Simulation summary

According to PBEsol, an Y_Zr center in CRu3Zr (Pm-3m) (1 in 8) has a substitution energy of 0.44 eV.

At the r2SCAN level, a (11-20)-oriented Co3Ni surface (R-3m) (3.7 Å film) shows a work function of 4.27 eV.

At the r2SCAN level, the (11-20) surface of Sn2AsTe (R3m) (6.1 Å film) shows a density of states within about 0.2 eV of the Fermi level of 0.348 states/eV per atom.

According to TM, CaGa2LaPd4 (P-6m2) has a density of states within about 0.2 eV of the Fermi level of 0.525 states/eV per atom.

According to PBEsol, CoPt3Si8Ti2W2 (C2/m) has a density of states within about 0.4 eV of the Fermi level of 0.465 states/eV per atom.

According to HSE06, a (110)-oriented PbSe2Sr surface (P4/mmm) (18.4 Å film) has an ionization potential of 4.50 eV.

According to PBEsol, a Cl_O center in Cu3F4H2O2 (P21/c) (1 in 8) (remark: not the ground state) has a net spin moment of the cell of 11 μB and a largest spin moment on one atom of 0.683 μB.

At the r2SCAN-L level, a V_Rh^{×} center in HfRhScZn (F-43m) (32-atom cell, from the pure elements) (remark: doubtful: it includes the strain energy of another functional's geometry) shows a formation energy of 2.85 eV.

According to PBEsol, LaPd2Ga (P63/mmc) has a lowest optical phonon at the zone centre (negative if imaginary) of 51.86 cm⁻¹.

According to mBEEF, a Nb_Pd center in In3Pd2 (P-3m1) (1 in 12) (remark: doubtful: it includes the strain energy of another functional's geometry) has a substitution energy of 2.59 eV.

At the r2SCAN+SOC level, a (100)-oriented Ag2Au2La surface (I4/mmm) (8.0 Å film) (remark: doubtful) shows a density of states within about 0.2 eV of the Fermi level of 0.448 states/eV per atom.

According to r2SCAN, In6Ga2As4Sb3P (Fmm2) has a density of 5.455 g/cm³, a mean distance to the nearest neighbour of 2.605 Å, a lattice constant a of 8.667 Å, a lattice constant b of 8.705 Å, a lattice constant c of 24.60 Å and a mean distance from Sb to its 4 nearest neighbours of 2.746 Å.

According to MS-PBEl, K2PtTe2 (Immm) (remark: doubtful) has an electron effective mass of 0.40 m_e.

At the PET-MAD-S 1.6 (machine-learned potential) level, a V_Si^{×} center in Ge3SiTi2 (C222) (36-atom cell, from the pure elements) shows a formation energy of 1.42 eV.

According to r2SCAN, a P_S center in GaS (Pnnm) (1 in 16) has a lattice constant a of 5.422 Å, a lattice constant b of 9.101 Å, a lattice constant c of 3.665 Å, a mean distance from the doped site to its 3 nearest neighbours of 2.332 Å and a change in volume per atom of -0.989 %.

At the HSE06 level, the (100) surface of MgYAl4 (Immm) (4.5 Å film) shows a work function of 4.15 eV.

At the HSE06 level, the (11-20) surface of Hf3ZrC2Sn2 (P3m1) (6.6 Å film) (remark: doubtful: it includes the strain energy of another functional's geometry) shows a surface energy of 2.20 J/m2.

According to r2SCAN, a neutral Hg vacancy in RbHg2F5 (Immm) (32-atom cell) has a mean outward shift of the defect site's first shell of neighbours of 0.221 Å and a largest shift of a host atom of 0.373 Å.

According to r2SCAN, the (10-10) surface of Mg3PtGa3Ge2 (P-62m) (17.5 Å film) has a work function of 3.88 eV.

At the mBEEF level, a (110)-oriented BaCuScTe3 surface (P21/m) (7.6 Å film) shows an ionization potential of 4.37 eV.

At the PBEsol level, a (100)-oriented F6HgPb2 surface (Immm) (8.2 Å film) shows an ionization potential of 6.50 eV.

At the r2SCAN level, Bi substituting for V (site 1 of 3) in HfV3O8 (Pmmm) (1 in 9) shows a lattice constant a of 3.071 Å, a lattice constant b of 6.542 Å, a lattice constant c of 6.538 Å, a mean distance from the doped site to its 6 nearest neighbours of 2.224 Å and a change in volume per atom of 4.066 %.

According to mBEEF, a (010)-oriented AlInTe3 surface (P21/c) (12.2 Å film) has a calculated smallest direct gap of 1.253 eV.

According to r2SCAN, a (100) film of CaScSe2 (about 8 Å thick ({110} on the underlying cubic axes), with Mg for the outermost Ca) has a calculated band gap of 0.00 eV.

At the HISS level, CaN2SrZn (I4mm) shows a calculated band gap of 2.27 eV.

According to r2SCAN, Al2BaS4 (Cccm) has a volume of 25.7 Å³/atom.

According to r2SCAN, a F_O center (site 2 of 3) in HfO8Ti3 (Immm) (1 in 32) has a calculated widest gap near the Fermi level of 2.447 eV and a calculated gap between filled and empty levels of 0.000 eV.

According to r2SCAN, Au2Mg3Zn4 (C2/m) has a shortest distance between two atoms of 2.458 Å.

According to HSE06, Cu substituting for Si in Zn2SiO4-V (Imma) (1 in 4) (remark: doubtful: it includes the strain energy of another functional's geometry) has a substitution energy of 10.18 eV.

According to PBEsol, a (100)-oriented Au3Mn surface (I4/mmm) (6.0 Å film) has a surface energy of 1.39 J/m2.

According to PBEsol, CoMoRh2 (Amm2) has a calculated band gap of 0.00 eV.

At the mBJ level, a Bi_Mo center (next to 5 S and 1 Te) in Mo2S7TeW2 (Pm) (1 in 4) (remark: doubtful) shows a net spin moment of the cell of 0.222 μB and a largest spin moment on one atom of 0.124 μB.